SiH<sub>3</sub>SiH on Si-terminated tetragonal WSi<sub>2</sub>(112) by optB88-vdW//rev-vdW-DF2 (remark: the same calculation in rev-vdW-DF2 missed its lab check) => formation energy referenced to gas-phase SiH<sub>4</sub> and H<sub>2</sub> -0.76 eV
zinc-blende GeSi, Pt<sub>i</sub>, chemically ordered alloy, most stable configuration on the diffusion path by DFT (PBEsol) (remark: not checked against measurements) => lowest principal value of the force dipole tensor at defect charge q = 0 (positive when it dilates the crystal) 7.1 eV, middle principal value of the elastic dipole tensor P<sub>ij</sub> at q = 0 (positive = expands the crystal) 7.7 eV, highest principal component of the elastic dipole tensor, P<sub>max</sub> (charge state 0, positive for expansion of the host) 7.7 eV
Al(CH<sub>3</sub>)<sub>2</sub>I adsorbate on Cu(111) by rev-vdW-DF2 => smallest bond length between Al of the adsorbate and Cu of the surface 2.64 Å, smallest bond length between I of the adsorbate and Cu of the surface 2.76 Å, Al–C bond length in the adsorbate 1.98 Å, Al–I bond length in the adsorbate 3.04 Å
Si(111), with one H on each top Si atom, O atom (in Cl2HMoO2; bonded to Mo, and to 2 Si of the surface) of reacted MoO2Cl2 (split into Cl2MoO (on H and Si) and O (on Si)), coverage 0.87 per nm² by r2SCAN+rVV10 (remark: other products may be lower) => bond distance R(O–Mo) 2.23 Å, shortest O–Si bond length to the surface 1.68 Å, longest O–Si bond length to the surface 1.72 Å, z − z(top heavy atom of the adsorbate-free surface) 0.4 Å
h-BN-like GaN with 16.7% Lu substitution on the cation sublattice, layers constrained to be planar, in-plane cell vectors of the wurtzite phase's (0001) plane scaled by +1% biaxial strain, one special quasi-random Ga<sub>40</sub>Lu<sub>8</sub>N<sub>48</sub> cell by r2SCAN+rVV10 (remark: the same calculation in HSE06 missed its lab check) => calculated band gap (counting any defect levels) 1.93 eV
atomic I adsorbed on Al/Ni-terminated NiAl(110) precovered with 4.3 I per nm², 0.94 nm² cell by rev-vdW-DF2 (remark: this method missed its lab check on clean surfaces) => adsorption energy E<sub>ads</sub> (negative = bound) -2.33 eV, ΔE<sub>ads</sub> relative to the clean surface (positive = weaker adsorption) 0.41 eV
gaseous Hf(OSiCl(OSiH3)2)CpCl2 by ωB97X-D3(BJ) => dipole moment μ 3.09 D
low-density amorphous InGaZnO<sub>4</sub> (5.53 g/cm³), O atom (neighbours Ga at 1.89 Å (which has 4 O), Zn at 1.95 Å (4 O), In at 2.18 Å (5 O), Zn at 2.21 Å (4 O); 2.48 Å from the defect) at an O vacancy holding one H (charge +1; as H on metal; the missing O was bonded to 1 Ga and 2 Zn; nearest metals Zn at 2.1 Å, Ga at 2.2 Å, Zn at 2.5 Å, Zn at 3.3 Å and Ga at 3.8 Å) by LAK on r2SCAN geometries (remark: such values missed their lab check; a learned potential made the glass; includes a lasting rearrangement of the glass) => ¹⁷O C_Q 2.64 MHz, asymmetry parameter η of the electric field gradient tensor 0.79
titanium nitride (TiN) (space group Fm-3m, #225), He<sub>i</sub>, He dissolved from He gas into its most stable position, adjacent to 4 N and 4 Ti by PBEsol on rescaled r2SCAN geometries (remark: not checked against measurements) => E<sub>sol</sub> (no ZPE) 4.99 eV, ΔE<sub>sol</sub> (with r2SCAN ZPE correction) 5.14 eV
amorphous WO<sub>3</sub> surface (4.1 OH nm⁻²) representing the native oxide on W compared with the amorphous HfO<sub>2</sub> surface (6.7 OH nm⁻²), initial uptake of tetrakis(tert-butoxo)hafnium with no inhibitor, p<sub>precursor</sub> = 10 Pa by transition-state theory on ωB97M-V//r2SCAN+rVV10 (no better than guessing on published processes) (remark: r2SCAN+rVV10 missed its lab check on sticking probabilities; first steps on ideal surfaces, not a film's selectivity; one patch of a glass that a learned potential made; this approach missed its lab check on selectivity; uptake on oxidised W may be too high) => log₁₀(r(oxidised W)/r(HfO<sub>2</sub>)), T = 150 °C 0.0, log₁₀(r(oxidised W)/r(HfO<sub>2</sub>)), T = 250 °C 0.0, log₁₀(r(oxidised W)/r(HfO<sub>2</sub>)), T = 350 °C 0.0
the aqueous cleavage of the Si-N bond of Si(OH)3-N(SiH3)2 (a cluster model of silicon nitride) by NH2OH (by its O), 3 further explicit waters, etchant at 1 mol/L, associative path by r2SCAN-D4/SMD//B3LYP-D4 (remark: this method missed its lab check; ωB97M-V's Si-N barriers are far below those from measured etch rates) => Gibbs free energy of activation ΔG‡ at 25 °C for the greatest climb from the reactants or any previously reached minimum 69.1 kJ mol⁻¹, log10 of the Eyring rate constant per bond (s⁻¹) at 25 °C and 1 M etchant 0.7
aqueous cleavage of the Si-O bond of Si(OH)-O at a corner of the cube Si8O12, whose other corners bear H (a cluster model of SiO2) by water, associative route in pure H₂O, 3 explicit waters in addition to the reactants by ωB97M-V/SMD//B3LYP-D4 (remark: this method missed its lab check) => gas-phase electronic contribution to ΔG‡ at 25 °C 69.2 kJ mol⁻¹, implicit solvation term in ΔG‡ (25 °C) -23.5 kJ mol⁻¹, ΔZPE‡ at 25 °C 1.4 kJ mol⁻¹, thermal correction to ΔH‡ at 25 °C (ZPE not included) -3.3 kJ mol⁻¹, activation entropy term −TΔS‡ at 25 °C 54.1 kJ mol⁻¹